First-principles data

At the DFT (r2SCAN) level, carbon incorporated on the nitrogen sublattice (site 1 of 3) in monoclinic Ti2Hf3N5 (space group No. 12) (1/15 substitution) shows a density of states within about 0.4 eV of the Fermi energy of 0.359 states/eV per atom. According to DFT (PBE), a film with its surfaces parallel to the (110) planes of AlP (≈10 Å thick, P → Sb substitution at the outermost P sites) has an E_vac − EF of 4.32 eV. At the DFT (PBE) level, a neutral O interstitial in Au (space group Fm-3m) (27-atom cell) (remark: doubtful) shows a density of states within about 0.4 eV of the Fermi energy of 0.341 states/eV per atom. At the DFT (PBE) level, the (110) surface of LiCuH2 (space group I-42d) (4.5 Å film) shows an E_surf of 0.56 J/m^2. According to r²SCAN+D4, a neutral interstitial hydrogen atom in rhombohedral AlBiO3 (supercell size: 40 atoms, reference: pure elements) (remark: doubtful: it includes the strain energy of another functional's geometry) has an E_form of 2.55 eV. At the rSCAN level, a (010)-oriented surface of cotunnite-type BaCl2 (4.7 Å thin film) shows an ionization potential (IP) of 8.24 eV. At the DFT (PBE) level, monoclinic Al2ScGaO6 (space group No. 14) shows a theoretical density of 4.340 g/cc, an average nearest-neighbor distance ⟨dNN⟩ of 1.849 angstrom, an a-axis lattice constant of 7.941 angstrom, a b of 5.028 angstrom, a unit cell dimension c of 5.093 angstrom and a lattice parameter β (conventional cell) of 95.21 °. According to PET-OMAD-S (machine-learned potential), a (100)-oriented surface of orthorhombic RhTe2 (space group No. 58) (5.4 Å thin film) has an E_surf of 1.07 J/m^2. According to DFT (PBE), a (001)-oriented surface of δ′-Ti2N (11.0 Å thin film) has an E_surf of 1.94 J/m^2. According to DFT (PBEsol), a (0001) film of Ti (about 12 Å thick, with Ta for the outermost Ti) has an average nearest-neighbor distance ⟨dNN⟩ of 2.622 angstrom, a separation of the outermost nuclei along the surface normal of 10.81 angstrom and a substituent–host nearest-neighbor distance in the film of 2.609 angstrom. At the WC level, trigonal AlScN2 (space group No. 156) (remark: doubtful: it includes the strain energy of another functional's geometry) shows an enthalpy of formation of -1.75 eV/atom. According to PET-OMAD-S (machine-learned potential), tetragonal Ti2HfN3 (space group No. 139) has a frequency of the lowest Γ-point optical mode (negative values denote imaginary frequencies) of 154.5 1/cm. According to DFT (r2SCAN), a neutral sulfur vacancy (site 2 of 4) in orthorhombic Mo3NbS8 (space group No. 25) (cell size N_atoms = 24) has a density of states within about 0.4 eV of the Fermi energy of 0.308 states/eV per atom. At the PET-OMat-S (machine-learned potential) level, the (11-20) surface of Al2PAs (space group P3m1) (7.9 Å film) shows an E_surf of 0.69 J/m^2. At the HSE06@PBE level, a two-dimensional structure of MoWSe2STe (remark: doubtful) shows a CBM depth below vacuum of 3.73 eV. According to PET-OMAD-S (machine-learned potential), silicon incorporated on the antimony sublattice in monoclinic Al2GaInSbAs3 (space group No. 6) (1/4 substitution) has a substitution energy E_sub of 0.53 eV. According to DFT (PBE), a neutral aluminum vacancy (site 1 of 3) in monoclinic AlGaN2 (space group No. 8) (cell size N_atoms = 36) has a theoretical largest Eg near the Fermi energy of 1.919 eV and a theoretical E_LUMO − E_HOMO of 0.153 eV. According to AM05, a neutral lanthanum vacancy in orthorhombic CuLa2O4 (cell size N_atoms = 28) has a density of states within about 0.4 eV of the Fermi energy of 0.334 states/eV per atom. At the DFT (PBE) level, a (010)-oriented surface of orthorhombic TiTaO4 (space group No. 65) (10.2 Å thin film) shows an E_surf of 0.45 J/m^2. According to r²SCAN+rVV10, a (001)-oriented surface of monoclinic ZrHfSr2O6 (space group No. 14) (5.9 Å thin film) has an ionization potential (IP) of 5.24 eV. At the HSE06@PBE level, tetragonal Bi2O2S (space group No. 139) shows a theoretical band gap Eg of 1.51 eV. At the DFT (PBE) level, a (11-20)-oriented surface of trigonal Bi2Mg2Ca (space group No. 164) (9.5 Å thin film) shows an ionization potential (IP) of 4.06 eV. At the PBE+D3 level, cadmium incorporated on the indium sublattice (next to 3 As and 1 P) in rhombohedral In2PAs (space group No. 160) (+3% biaxial strain in the (0001) plane (cubic {111}), 1 in 14 substituted) (remark: doubtful: it includes the strain energy of another functional's geometry) shows a substitution energy E_sub of 0.86 eV. At the HSE06@PBE level, a (11-20)-oriented surface of wurtzite MgSe (space group No. 186) (8.4 Å thin film) shows an ionization potential (IP) of 6.97 eV.